Computed values

We ran RPBE//rev-vdW-DF2 on Me-amd release from adsorbed SiH3N(C(CH3)(NCH3))(CH3) to give adsorbed Me-amd and adsorbed SiH3 on Ni/Si-terminated NiSi(010) (axes b < a < c) (Me-amd: N,N'-dimethylacetamidinate) (remark: it probably has a faster way to split) and found that its E_a from the adsorbed reactant is 0.57 eV and its saddle-point energy with respect to the gaseous reactant is 0.07 eV. When the band of the scissor of NH2 bonded to Ga (2 modes per cell) at the reacting site before the step N-H* + SiMe3(NMe2) → N-SiMe3* + HNMe2 on (NH2 + H)/GaN(10-10) at full coverage (one NH2 atop each surface Ga, one H atop each surface N) (1.0 nm² cell) is calculated with r²SCAN+rVV10, the harmonic band position averaged over modes with intensities as weights is 1564 cm^-1 and the ν̃_harm with H replaced by ²H is 1149 cm^-1. When CH2C* → CH2* + C* on Al-terminated Ni2Al3(10-11) is calculated with RPBE//rev-vdW-DF2, the E_a from the adsorbed reactant is 1.77 eV. We ran HSE06 hybrid DFT on Li on Zn's site next to S on O's site in wurtzite ZnO (P63mc) (charge 0, spin 1/2, about Cs symmetry, nucleus: O with 1 Li at 1.88 Å and 3 Zn at 1.94 to 1.95 Å, 3.17 Å from the atom with the most spin) (remark: this charge is never the stable one) and found that its ¹⁷O principal hyperfine coupling constant (smallest in magnitude) is -1.59 MHz, its oxygen-17 hyperfine interaction tensor eigenvalue with the middle absolute value is -1.61 MHz, its principal component of A(¹⁷O) with the largest absolute value is -33.7 MHz and its core correction A_1c to the ¹⁷O Fermi-contact hyperfine coupling is 9.17 MHz.